Calculated properties

Mn2O(PO4) [Pnma, #62]
functional: r2SCAN+U
electrons per atom (filled shells, Mn 3d): 5.0
band centre from the valence band top (filled shells, Mn 3d): -3.02 eV
electrons per atom (filled shells, P 3p): 1.0
band centre from the valence band top (filled shells, P 3p): -6.52 eV
electrons per atom (filled shells, O 2p): 5.1
band centre from the valence band top (filled shells, O 2p): -4.09 eV

ZrTa2Nb3 [P4/mmm, #123]
functional: r2SCAN meta-GGA
electrons per atom (filled shells, Zr 4d): 3.1
band centre from the Fermi level (filled shells, Zr 4d): -1.39 eV
electrons per atom (filled shells, Ta 5d): 4.0
band centre from the Fermi level (filled shells, Ta 5d): -1.67 eV
electrons per atom (filled shells, Nb 4d): 4.3
band centre from the Fermi level (filled shells, Nb 4d): -1.62 eV

CsRb2CdCl5 [I4/mcm]
functional: r2SCAN+rVV10
electrons per atom (filled shells, Cl 3p): 5.7
band centre from the valence band top (filled shells, Cl 3p): -1.46 eV

AgScTe2O8 [Cmmm, #65]
functional: r2SCAN meta-GGA
electrons per atom (filled shells, Te 5p): 1.3
band centre from the Fermi level (filled shells, Te 5p): -7.43 eV
electrons per atom (filled shells, O 2p): 4.9
band centre from the Fermi level (filled shells, O 2p): -4.45 eV

BaLa4Si3O13 [P6_3, #173]
functional: r2SCAN meta-GGA
electrons per atom (filled shells, Ba 5p): 5.9
band centre from the valence band top (filled shells, Ba 5p): -9.95 eV
electrons per atom (filled shells, La 5d): 1.1
band centre from the valence band top (filled shells, La 5d): -2.39 eV
electrons per atom (filled shells, La 4f): 0.2
band centre from the valence band top (filled shells, La 4f): -1.43 eV

FePt12Cu3 [P4/mmm, #123]
functional: r2SCAN meta-GGA
electrons per atom (filled shells, Fe 3d): 6.4
band centre from the Fermi level (filled shells, Fe 3d): -4.15 eV
electrons per atom (filled shells, Pt 5d): 9.0
band centre from the Fermi level (filled shells, Pt 5d): -3.51 eV
electrons per atom (filled shells, Cu 3d): 9.7
band centre from the Fermi level (filled shells, Cu 3d): -2.32 eV

Cs3AuSe [P2_1/m, #11]
functional: r2SCAN+rVV10
electrons per atom (filled shells, Cs 5p): 6.0
band centre from the valence band top (filled shells, Cs 5p): -9.77 eV
electrons per atom (filled shells, Au 5d): 9.9
band centre from the valence band top (filled shells, Au 5d): -3.39 eV
electrons per atom (filled shells, Se 4p): 5.4
band centre from the valence band top (filled shells, Se 4p): -1.62 eV

RhPdZnIn [F-43m]
functional: r2SCAN meta-GGA
electrons per atom (filled shells, Rh 4d): 8.6
band centre from the Fermi level (filled shells, Rh 4d): -2.41 eV
electrons per atom (filled shells, Pd 4d): 9.4
band centre from the Fermi level (filled shells, Pd 4d): -3.57 eV
electrons per atom (filled shells, Zn 3d): 10
band centre from the Fermi level (filled shells, Zn 3d): -7.54 eV

Ca2Sc3Sn4 [P2_1/c, #14]
functional: r2SCAN meta-GGA
electrons per atom (filled shells, Sc 3d): 1.8
band centre from the Fermi level (filled shells, Sc 3d): -1.67 eV
electrons per atom (filled shells, Sn 5s): 1.5
band centre from the Fermi level (filled shells, Sn 5s): -7.57 eV
electrons per atom (filled shells, Sn 5p): 3.5
band centre from the Fermi level (filled shells, Sn 5p): -2.22 eV

Hf5S8 [C2/m, #12]
functional: r2SCAN meta-GGA
electrons per atom (filled shells, Hf 5d): 2.8
electrons per atom (filled shells, S 3p): 4.6
band centre from the Fermi level (filled shells, S 3p): -4.65 eV

MgSb3 [Pmm2, #25]
functional: r2SCAN+rVV10
electrons per atom (filled shells, Sb 5s): 1.8
band centre from the Fermi level (filled shells, Sb 5s): -9.12 eV
electrons per atom (filled shells, Sb 5p): 3.6
band centre from the Fermi level (filled shells, Sb 5p): -2.73 eV

Fr2PdPo2 [Immm, #71]
functional: r2SCAN+rVV10
electrons per atom (filled shells, Pd 4d): 9.3
band centre from the valence band top (filled shells, Pd 4d): -2.22 eV
electrons per atom (filled shells, Po 6p): 4.7
band centre from the valence band top (filled shells, Po 6p): -1.84 eV

Ta2MoSi2 [P4/mbm, #127]
functional: r2SCAN meta-GGA
electrons per atom (filled shells, Ta 5d): 4.2
band centre from the Fermi level (filled shells, Ta 5d): -3.28 eV
electrons per atom (filled shells, Mo 4d): 5.4
band centre from the Fermi level (filled shells, Mo 4d): -2.74 eV
electrons per atom (filled shells, Si 3p): 2.8
band centre from the Fermi level (filled shells, Si 3p): -4.66 eV

Sr3CaRhO6 [R-3c, #167]
functional: r2SCAN meta-GGA
electrons per atom (filled shells, Rh 4d): 7.0
band centre from the valence band top (filled shells, Rh 4d): -3.41 eV
electrons per atom (filled shells, O 2p): 5.2
band centre from the valence band top (filled shells, O 2p): -2.70 eV

C22H22CoN8O6S2 [P-1]
functional: r2SCAN+rVV10
electrons per atom (filled shells, N 2p): 3.6
band centre from the valence band top (filled shells, N 2p): -6.15 eV
electrons per atom (filled shells, H 1s): 0.6
band centre from the valence band top (filled shells, H 1s): -7.71 eV
electrons per atom (filled shells, S 3p): 1.3
band centre from the valence band top (filled shells, S 3p): -7.79 eV

Cs3HTe [Pm-3m, #221]
functional: r2SCAN+rVV10
electrons per atom (filled shells, Te 5p): 5.3
band centre from the valence band top (filled shells, Te 5p): -0.44 eV

SrRhGeSi2 [I4mm]
functional: r2SCAN meta-GGA
electrons per atom (filled shells, Rh 4d): 8.5
band centre from the Fermi level (filled shells, Rh 4d): -3.12 eV
electrons per atom (filled shells, Ge 4s): 1.5
band centre from the Fermi level (filled shells, Ge 4s): -8.48 eV
electrons per atom (filled shells, Ge 4p): 3.0
band centre from the Fermi level (filled shells, Ge 4p): -3.18 eV

Ag7In2Sn2 [C2/m, #12]
functional: r2SCAN meta-GGA
electrons per atom (filled shells, Sn 5s): 1.7
band centre from the Fermi level (filled shells, Sn 5s): -7.08 eV
electrons per atom (filled shells, Sn 5p): 2.8
band centre from the Fermi level (filled shells, Sn 5p): -3.06 eV

C16H17ClO2Sn [Cc, #9]
functional: r2SCAN+rVV10
electrons per atom (filled shells, C 2p): 2.9
band centre from the valence band top (filled shells, C 2p): -3.73 eV
electrons per atom (filled shells, O 2p): 4.7
band centre from the valence band top (filled shells, O 2p): -3.35 eV
electrons per atom (filled shells, Cl 3p): 5.1
band centre from the valence band top (filled shells, Cl 3p): -2.20 eV

Nb4C2SbS [P-6m2, #187]
functional: r2SCAN meta-GGA
electrons per atom (filled shells, Nb 4d): 4.1
band centre from the Fermi level (filled shells, Nb 4d): -3.75 eV
electrons per atom (filled shells, C 2p): 3.2
band centre from the Fermi level (filled shells, C 2p): -4.78 eV
electrons per atom (filled shells, Sb 5s): 1.5
band centre from the Fermi level (filled shells, Sb 5s): -10.25 eV

Sb2O(SO4)(TeO3) [P-1, #2]
functional: r2SCAN meta-GGA
electrons per atom (filled shells, Te 5p): 1.8
band centre from the valence band top (filled shells, Te 5p): -4.70 eV
electrons per atom (filled shells, S 3p): 1.2
band centre from the valence band top (filled shells, S 3p): -6.26 eV
electrons per atom (filled shells, O 2p): 4.9
band centre from the valence band top (filled shells, O 2p): -3.20 eV

GaAsS4 [P2_1/c, #14]
functional: r2SCAN+rVV10
electrons per atom (filled shells, S 3p): 4.5
band centre from the valence band top (filled shells, S 3p): -2.32 eV

Ca2CuAu3Ga4 [P-4m2, #115]
functional: r2SCAN meta-GGA
electrons per atom (filled shells, Cu 3d): 9.7
band centre from the Fermi level (filled shells, Cu 3d): -3.10 eV
electrons per atom (filled shells, Au 5d): 9.6
band centre from the Fermi level (filled shells, Au 5d): -5.34 eV
electrons per atom (filled shells, Ga 4s): 1.4
band centre from the Fermi level (filled shells, Ga 4s): -6.50 eV

SrGa5 [I4/mmm]
functional: r2SCAN meta-GGA
electrons per atom (filled shells, Ga 4s): 1.1
band centre from the Fermi level (filled shells, Ga 4s): -6.69 eV
electrons per atom (filled shells, Ga 4p): 2.2
band centre from the Fermi level (filled shells, Ga 4p): -3.49 eV